{"formula": "CH2CHCH2 adsorbed on the Si-terminated NiSi2(111) surface pre-covered by 15.6 Ni nm⁻²", "case": "supercell area of 1.15 nm²", "xc": "rev-vdW-DF2", "nearest surface Ni distance from adsorbate C [Å]": 2.01, "longest carbon-hydrogen bond length in the adsorbate [Å]": 1.10, "max. C-C bond length (adsorbate) [Å]": 1.46}